When Si5Sr4Zn3 [#194] is calculated with r2SCAN, the cell volume per atom is 23.5 Å³ per atom. When a (131)-oriented surface of C2NbTa2 [#15] is calculated with r2SCAN, the surface energy σ is 2.26 J/m2. When GeHfO4 [#88] (ion: O, by: vacancy, directions: 1) is calculated with r2SCAN (on a learned potential's structures, which DFT didn't relax again where its forces were small, with any size correction from that potential's own relaxations), the activation energy for oxygen migration by the vacancy mechanism along the most favourable path is 1.25 eV. We ran r2SCAN on Ni3RuSi2 [#26] and found that its E_form is -0.54 eV/atom. When K3DyAs2S8 [C2/c] is calculated with HSE06+D3 (remark: 4f moments left out), the net magnetization is 0.00 μB/atom. When Ca2TaMoO6 [P21/m] is calculated with r2SCAN, the highest magnetic moment on any atom is 1.43 Bohr magnetons, the magnetisation μ0M is 0.00 T and the energetic preference for ferromagnetism over the lowest-lying alternative ordering is -140 meV per magnetic atom. We ran r2SCAN on Mg5O6Sr [#12] and found that its cell volume per atom is 10.7 Å³ per atom. When spinel Cr2CuSe4 is calculated with r2SCAN, with independent particles, the film extinction coefficient at 193 nm is 1.41 and the film n at 193 nm is 1.73. When NaO6Pb3 [#146] is calculated with Meep, on r2SCAN, the wire-grid extinction ratio (ER) at λ = 248 nm is 15.1 dB and the WGP transmission T (λ = 248 nm) is 52 %. When Cl2Cu3O4Sr2 [#139] is calculated with r2SCAN (remark: the magnetic order is undecided), the net magnetization is 0.09 μB/atom. When a (170)-oriented surface of BTiW [#63] is calculated with r2SCAN, the surface energy σ is 3.30 J/m2. When Mg3Rh4Sc [#166] is calculated with Meep, on r2SCAN, the dense L/S contrast of the mask is 94.0 % and the two-pitch best-focus delta of the mask is 12.6 nm. When S2Ta5 [#139] is calculated with r2SCAN, for the best-conducting or the mean polarisation (remark: above a zero of ε1 at 2.81 eV that is too damped to count), the energy ħω_pl of the lowest plasma resonance (highest-conductivity or mean polarisation) is 22.64 eV. When AsHoOZn [#166] is calculated with r2SCAN+rVV10, the ρ_calc is 7.87 g/cm³ and the formation energy ΔEcp relative to the most competing phases is 17 meV per atom. When CMgN2 [#166] is calculated with r2SCAN, the E_form is -0.75 eV/atom. Measurements on it find a formation enthalpy of -60.3 kcal/mol (298 K). We ran r2SCAN+U on a (0001)-oriented surface of INaNiO6 [#149] (NSP calculation) (remark: may be polar) and found that its surface energy σ is 0.91 J/m2.